Computed values

Ca3 Mg1 Se4 (space group #123)
functional: r2SCAN+rVV10
effective mass of conduction electrons within the a–b plane: 0.29 mₑ
effective electron mass in the c direction: 11 mₑ

C₂₄H₄₀O₂ (space group #2)
functional: r2SCAN+rVV10
electron effective mass at 15° from [101]: 5.4 mₑ
effective mass m_n* for electrons 20° away from the a axis: 12 mₑ
electron effective mass at 16° from the b axis: 19 mₑ

Bi1 Ca2 P1 Rb2 (space group #99)
functional: r2SCAN+rVV10
effective mass of conduction electrons within the a–b plane: 0.22 mₑ
effective electron mass in the c direction: 0.29 mₑ

Br3 Cl1 H2 Y2 (space group #156)
functional: r2SCAN+rVV10
effective mass of conduction electrons within the a–b plane: 2.0 mₑ
effective electron mass in the c direction: 1.2 mₑ

Mg4SnN4 (space group P-1)
functional: r²SCAN
electron effective mass at 23° from [011]: 0.21 mₑ
electron mass transverse to that direction: 0.19 mₑ

Ge1 Se1 Te3 Zr1 (space group #36)
functional: r2SCAN+rVV10
electron effective mass along the a axis: 0.29 mₑ
electron effective mass along [010]: 0.37 mₑ
effective electron mass in the c direction: 0.40 mₑ

Ca2 In1 O6 Rh1 (space group #14)
functional: r²SCAN
electron effective mass at 6° from the c axis: 3.9 mₑ
electron effective mass along [010]: 4.8 mₑ
electron effective mass at 6° from the normal to the bc plane: 7.4 mₑ

Bi3 Mn1 O7 (space group #6)
functional: r2SCAN+U
electron effective mass at 6° from the normal to the bc plane: 0.63 mₑ
electron effective mass along [010]: 1.4 mₑ
electron effective mass at 6° from the c axis: 4.7 mₑ